First-principles data

| Compound | Symmetry | Method | Formation energy from the elements [eV atom⁻¹] |
|---|---|---|---|
| La<sub>2</sub>O<sub>12</sub>Te<sub>3</sub> | C2/c | HSE | -1.69 |
| AuCrIr | P4/nmm | r²SCAN | -0.08 |
| GeS<sub>4</sub>SeZr<sub>2</sub> | R3m | r²SCAN | -1.39 |
| Au<sub>3</sub>Mg<sub>2</sub>NbO<sub>6</sub> | C2/m | HSE | -1.72 |
| SrAl3 | Cmcm | r²SCAN | -0.27 |
| Fe<sub>3</sub>H<sub>6</sub>KO<sub>14</sub>S<sub>2</sub> | R-3m | r²SCAN+U | -1.56 |
| Sc2Te2Se | R-3m | r²SCAN+rVV10 | -1.55 |
| B<sub>24</sub>Co<sub>35</sub>MgY<sub>12</sub> | Cmmm | r²SCAN | -0.37 |
| ordered Mg<sub>0.75</sub>Zn<sub>0.25</sub>In<sub>0.25</sub>Ga<sub>1.75</sub>Te<sub>4</sub> | P-4 | r²SCAN | -0.56 |
| Ta3NbS6 | P6322 | r²SCAN+rVV10 | -1.30 |
| ordered Na<sub>0.5</sub>Li<sub>0.5</sub>CaLuSiO<sub>4</sub>F<sub>2</sub> | Fdd2 | PBE0 | -3.36 |
| Br<sub>2</sub>Po<sub>2</sub>Sr<sub>3</sub> | R-3m | r²SCAN+rVV10 | -2.03 |
| As<sub>5</sub>BaLa<sub>7</sub>S<sub>2</sub>Sb | Pmma | r²SCAN+rVV10 | -1.93 |
| F<sub>2</sub>HfO<sub>4</sub>Y<sub>2</sub> | P-3m1 | r²SCAN+rVV10 | -4.08 |
| ordered CuAlTe<sub>0.3</sub>S<sub>1.7</sub> | Pm | SCAN | -0.84 |
| Sr7Ag7CuHg(AsO4)8 | Cm | r²SCANh | -1.70 |